## Si(100)-(2×1):Cl with one Cl per dimer atom, SiH4 adsorbed, 1.18 nm² surface unit cell
r2SCAN+rVV10 results
shortest distance from the molecule's Si to the surface's Cl: 3.67 Å